compound  space group  functional  formation energy ΔE_cp relative to the most competing phases [meV/atom]  Fermi-level density of states [per eV per atom]
Ti5Mo2Zn2C6  #164  DFT (r2SCAN)  38  0.28